Simulation summary

When SrZnAsI (space group R-3m) is calculated with r2SCAN+D3(BJ) (remark: without LO-TO splitting), the highest zone-center phonon frequency is 209 cm-1.
We ran PBEsol+D3(BJ)-ATM+SOC on Fr₂TlInI₆ (space group Fm-3m) (remark: without LO-TO splitting) and found that its highest zone-center phonon frequency is 140 cm-1.